Calculated properties

According to DFT (r2SCAN), LiO3 (100) (space group Imm2, no. 44) (6.8-Å-thick slab) has a ⟨dNN⟩ of 1.513 Å, a film thickness (nucleus to nucleus) of 5.340 Å and a separation of the closest pair of atoms of 1.338 Å.

At the DFT (r2SCAN) level, Ti3Pt3Ge2Si (100) (space group Imm2, no. 44) (6.2-Å-thick slab) shows a ⟨dNN⟩ of 2.495 Å, a film thickness (nucleus to nucleus) of 4.320 Å and a separation of the closest pair of atoms of 2.398 Å.

According to DFT (r2SCAN), the (100) surface of Cs2CuMnCl6 (space group I4/mmm) (3.6 Å film) has a ⟨dNN⟩ of 2.446 Å, a film thickness (nucleus to nucleus) of 3.216 Å and a separation of the closest pair of atoms of 2.081 Å.

At the DFT (r2SCAN) level, BaSnBi2 (001) (space group Cmcm, no. 63) (9.0-Å-thick slab) shows a ⟨dNN⟩ of 3.198 Å, a film thickness (nucleus to nucleus) of 8.367 Å and a separation of the closest pair of atoms of 3.046 Å.

At the DFT-PBEsol level, a slab model of the (10-10) surface of La3Bi2Se (thickness ≈ 12 Å, indices referred to the ordered cell, Sb substituted for the outermost Bi) shows a ⟨dNN⟩ of 3.042 Å, a geometric thickness (center to center of the outermost atoms) of 10.33 Å and a substituent–host nearest-neighbor distance in the film of 3.081 Å.

At the hybrid DFT (HSE06) level, CsTlZn2Sb2 (11-20) (space group P-3m1, no. 164) (9.0-Å-thick slab) shows a ⟨dNN⟩ of 2.872 Å, a film thickness (nucleus to nucleus) of 8.121 Å and a separation of the closest pair of atoms of 2.498 Å.

At the DFT (r2SCAN) level, Pt2NiSi4 (11-20) (space group R-3m, no. 166) (3.8-Å-thick slab) shows a ⟨dNN⟩ of 2.294 Å, a film thickness (nucleus to nucleus) of 2.030 Å and a separation of the closest pair of atoms of 2.208 Å.

According to DFT-PBEsol, a slab model of the (110) surface of YSi2 (around 8 angstroms thick, outermost yttrium swapped out for scandium) has a ⟨dNN⟩ of 2.529 Å, a geometric thickness (center to center of the outermost atoms) of 6.833 Å and a substituent–host nearest-neighbor distance in the film of 2.710 Å.

According to DFT (r2SCAN), Sc2RuCo (110) (space group P4/mmm, no. 123) (4.4-Å-thick slab) has a ⟨dNN⟩ of 2.518 Å, a film thickness (nucleus to nucleus) of 2.528 Å and a separation of the closest pair of atoms of 2.471 Å.

According to DFT (r2SCAN), the (100) surface of Rh3Ga (space group I4/mmm) (3.8 Å film) has a ⟨dNN⟩ of 2.566 Å, a film thickness (nucleus to nucleus) of 2.060 Å and a separation of the closest pair of atoms of 2.556 Å.

At the DFT (r2SCAN) level, Pt2Pd2Ni5 (100) (space group C2/m, no. 12) (10.4-Å-thick slab) shows a ⟨dNN⟩ of 2.453 Å, a film thickness (nucleus to nucleus) of 9.415 Å and a separation of the closest pair of atoms of 2.320 Å.

According to DFT-PBEsol, Au6In3Sb2 (001) (space group P2_1/c, no. 14) (9.8-Å-thick slab) has a ⟨dNN⟩ of 2.754 Å, a film thickness (nucleus to nucleus) of 8.688 Å and a separation of the closest pair of atoms of 2.704 Å.

According to DFT-PBEsol, a slab model of the (010) surface of CaAuZn2 (thickness ≈ 10 Å, indices referred to the ordered cell, Li substituted for the outermost Ca) has a ⟨dNN⟩ of 2.633 Å, a geometric thickness (center to center of the outermost atoms) of 7.568 Å and a substituent–host nearest-neighbor distance in the film of 2.775 Å.

According to HSE06+D3, a 2D slab of ZrSSe (space group P2/m, no. 10) (1-layer-thick film) has a ⟨dNN⟩ of 2.600 Å, a geometric thickness (center to center of the outermost atoms) of 3.213 Å, a cell length a of 3.724 Å and a unit-cell edge length b of 6.440 Å.

According to DFT (r2SCAN), the (110) surface of Hf2NiC (space group Cmcm) (9.8 Å film) has a ⟨dNN⟩ of 2.272 Å, a film thickness (nucleus to nucleus) of 9.248 Å and a separation of the closest pair of atoms of 2.086 Å.

At the DFT-PBEsol level, YbCeSe3 (100) (space group Cmcm, no. 63) (6.0-Å-thick slab) shows a ⟨dNN⟩ of 2.806 Å, a film thickness (nucleus to nucleus) of 6.335 Å and a separation of the closest pair of atoms of 2.667 Å.